DFT results

crystal; symmetry; case; method; remark; result
TiMnTe4; P-3m1, trigonal; at a pressure of 0.5 GPa; rVV10; -; calculated E_gap 0.0 eV
Mg6ZnO7; I4/mmm; +1.6% biaxial strain in the (110) plane; r²SCAN; -; average volume per atom 10 Å^3/atom
Ge3S2BrCl; Cm; -; r²SCAN-L; -; calculated E_gap 0.9 eV
Ta5Cr; C2/m, monoclinic; [001] axis strained uniaxially by +1%; PET-OMat-S (machine-learned potential); -; "strain-induced change in total energy 0.624 meV/atom; σ (uniaxial, tension positive) 1.191 GPa"
HfZr3Pd2; P4mm; -; PBEsol; -; average volume per atom 19 Å^3/atom
HfV2SiC4; P3m1; -; HSE06; -; incompressibility 198 GPa
Ge2Sn3; R3m, rhombohedral; +4.5% biaxial strain parallel to (0001), zero out-of-plane strain; r²SCAN; without LO-TO splitting; top zone-centre optical mode 210 1/cm
HfTiBS; P63mc; -; MACE-MPA-0 (machine-learned potential); -; "c44 104.8 GPa; polycrystalline Poisson's ratio ν (Hill average) 0.231; aggregate compressional wave velocity VP 6.003 km s⁻¹; polycrystalline shear wave velocity 3.552 km s⁻¹; Debye temperature derived from elastic moduli 479.1 K"
CsLi2Sb; R-3m, rhombohedral; -; r²SCAN; -; calculated Eg^dir 0.922 eV
2H-vanadium ditelluride; P6_3/mmc, hexagonal; -; PBEsol+DMFT; -; "maximum dynamically screened moment of a d shell in the paramagnetic state 0.818 Bohr magnetons; largest instantaneous d-shell magnetic moment 2.026 Bohr magnetons; quasiparticle mass renormalization 1.907"
CdHgZnS3; Pmm2, orthorhombic; -; TASK; -; calculated Eg^dir 1.866 eV
W2HfSi2C5; P3m1, trigonal; -; r²SCAN+SOC; -; average volume per atom 12 Å^3/atom